Formula & Symmetry & System & Theory & Remark & Result \\
\hline
Cu3Au-type Pt3Sn & - & - & r²SCAN & - & D(E) averaged from about 0.2 eV below to about 0.2 eV above E_F 0.288 states/eV per atom; Fermi-surface average of v_F 3.183 10⁵ m/s \\
SrZn5 & F-43m & on the lattice of SrAg5 & LDA & - & D(E) averaged from about 0.2 eV below to about 0.2 eV above E_F 0.386 states/eV per atom \\
cubic VCu3 & Fm-3m & - & HSE & - & D(E) averaged from about 0.2 eV below to about 0.2 eV above E_F 0.372 states/eV per atom; Fermi-surface average of v_F 3.997 10⁵ m/s; G_VRH 56.23 GPa; Hill Young's modulus E_H 150.8 GPa; c11 181.1 GPa; c12 146.7 GPa \\
orthorhombic NiPd4In & Cmmm & pressurized to 3 GPa & GGA-PBEsol & - & D(E) averaged from about 0.2 eV below to about 0.2 eV above E_F 0.935 states/eV per atom; spin polarization P close to the Fermi level -35.75 %; highest spin magnetic moment among all atomic sites 0.409 μ_B \\
BaRuN3 & Pmc21 & - & vdW-DF-cx & - & D(E) averaged from about 0.2 eV below to about 0.2 eV above E_F 0.274 states/eV per atom \\
AuCu3-type YPt3 & - & - & GGA-PBEsol & - & D(E) averaged from about 0.2 eV below to about 0.2 eV above E_F 0.719 states/eV per atom; Fermi-surface average of v_F 4.041 10⁵ m/s \\
LaCuO3 & R-3c & - & vdW-DF-cx & - & D(E) averaged from about 0.2 eV below to about 0.2 eV above E_F 0.281 states/eV per atom \\
Ag7Pd2 & I4/mmm & on the lattice of Ag7Cu2 & r²SCAN & doubtful & D(E) averaged from about 0.2 eV below to about 0.2 eV above E_F 0.293 states/eV per atom \\
cubic IrAl2 & Fm-3m & under uniaxial strain of -2% in the [111] direction & GGA-PBEsol & - & D(E) averaged from about 0.2 eV below to about 0.2 eV above E_F 0.421 states/eV per atom; Fermi-surface average of v_F 8.403 10⁵ m/s; energy difference ΔE with respect to the unstrained lattice 3.008 meV atom⁻¹; uniaxial tensile stress (negative in compression) -2.756 GPa \\
tetragonal CrPt6Mn & P4/mmm & - & GGA-PBEsol & - & D(E) averaged from about 0.2 eV below to about 0.2 eV above E_F 1.112 states/eV per atom; spin polarization P close to the Fermi level 48.38 %; highest spin magnetic moment among all atomic sites 3.715 μ_B; magneto-crystalline anisotropy energy per atom (positive values indicate an easy axis) 0.020 meV atom⁻¹; uniaxial magnetocrystalline anisotropy constant K_u (positive for easy axis) 0.225 MJ/m³; μ_orb of the most magnetic element 0.058 μ_B \\
rhombohedral ordered Sn2.5Si0.5C2 & R3m & pressurized to 2 GPa & MS-PBEl & doubtful: the k-mesh, or the interpolation on it, may be too coarse & D(E) averaged from about 0.2 eV below to about 0.2 eV above E_F 0.360 states/eV per atom \\
NiB4 & R-3m & - & GGA-PBEsol & - & D(E) averaged from about 0.2 eV below to about 0.2 eV above E_F 0.175 states/eV per atom \\
Au2Cu3NiIn2 & Amm2 & - & MS-B86bl & - & D(E) averaged from about 0.2 eV below to about 0.2 eV above E_F 0.367 states/eV per atom \\
orthorhombic LaZn2GeC & Cmcm & biaxially strained by +0.8% in the (001) plane & MVS & - & D(E) averaged from about 0.2 eV below to about 0.2 eV above E_F 0.428 states/eV per atom \\
orthorhombic LuCu2Si & Cmcm & biaxially strained by +2% in the (100) plane & r²SCAN & - & D(E) averaged from about 0.2 eV below to about 0.2 eV above E_F 0.356 states/eV per atom; energy difference ΔE with respect to the unstrained lattice 5.927 meV atom⁻¹; mean in-plane normal stress in the tension-positive convention 3.454 GPa \\
monoclinic GeOTe & P2_1/m & - & HSE & - & D(E) averaged from about 0.2 eV below to about 0.2 eV above E_F 0.257 states/eV per atom \\
MoRu5 & Cmmm & +1% biaxial strain in the (001) plane & r²SCAN & - & D(E) averaged from about 0.2 eV below to about 0.2 eV above E_F 1.064 states/eV per atom; energy difference ΔE with respect to the unstrained lattice 3.561 meV atom⁻¹; mean in-plane normal stress in the tension-positive convention 4.258 GPa \\
tetragonal Ru2Al3 & I4/mmm & under uniaxial strain of -1.5% in the [100] direction & WC & doubtful: the average over energy may be far from the value at the Fermi level itself, and can even change the other way & D(E) averaged from about 0.2 eV below to about 0.2 eV above E_F 0.274 states/eV per atom \\
CuSn2 & Fm-3m & on the lattice of IrSn2 & rSCAN & doubtful & D(E) averaged from about 0.2 eV below to about 0.2 eV above E_F 0.435 states/eV per atom; Fermi-surface average of v_F 11.71 10⁵ m/s \\
NiAuAgIn2 & P3m1 & - & LAK & - & D(E) averaged from about 0.2 eV below to about 0.2 eV above E_F 0.449 states/eV per atom \\
orthorhombic Ca2Zn4AlSi3 & C222 & - & r²SCAN & doubtful & D(E) averaged from about 0.2 eV below to about 0.2 eV above E_F 0.199 states/eV per atom \\
GaBSbAs & Pmm2 & - & TPSS & - & D(E) averaged from about 0.2 eV below to about 0.2 eV above E_F 0.049 states/eV per atom \\
tetragonal TiMo & P4/nmm & at the lattice parameters of MoW & HSE & - & D(E) averaged from about 0.2 eV below to about 0.2 eV above E_F 1.029 states/eV per atom; Fermi-surface average of v_F 4.223 10⁵ m/s \\
orthorhombic ordered AlSe0.2S0.8 & Immm & at the lattice parameters of Sc5SeS4 & GGA-PBEsol & - & D(E) averaged from about 0.2 eV below to about 0.2 eV above E_F 0.434 states/eV per atom \\